Calculated properties

formula, space group, case, functional, result
Tl2SnF6, P-3m1, -, r2SCAN meta-GGA, formation energy from the elements -2.46 eV per atom
Pd6As2P, I4/mmm, -, r2SCAN meta-GGA, cell volume per atom 15.8 A^3/atom
PbHfS3, #62, -, r2SCAN meta-GGA, surface energy weighted by Wulff facet area fractions 0.25 J m-2; Wulff area fraction of the main facet family 46 %; particle flatness (Wulff model) 1.62; crystal elongation from the Wulff construction 1.89; particle sphericity from the Wulff construction 0.78; ΔE_f (5 nm particle) -1.306 eV per atom
Ba5Nb2O10, #5, -, r2SCANh, formation energy from the elements -3.09 eV per atom
lead tetrafluoride (PbF4), #139, -, HSE06 hybrid DFT, computed minimum direct band gap 4.33 eV
CaCo2Si2, #139, "(001)-oriented surface, another cut, no spin", r2SCAN meta-GGA, surface energy 1.44 J m-2
lanthanum oxytelluride (La2O2Te), #139, -, r2SCAN meta-GGA, shear modulus G 36 GPa; E-modulus 92 GPa
lanthanum diiodide (LaI2), #139, -, r2SCAN+rVV10, mass density 6.01 g/cm³; E_hull (compound itself excluded from the hull) 9 meV/atom; atomisation energy per atom 4.02 eV per atom; electronic DOS g(E_F) 0.38 per eV per atom